DFT results

Calculations on In2Ga3AsBi4 (R3m) with vdW-DF2 yield a mean atomic volume of 38 Å^3/atom.
Calculations on SnHfS4 (P3m1) (uniaxial strain ∥ [1-100]: +4.5%) with rev-vdW-DF2 yield a mean atomic volume of 23 Å^3/atom.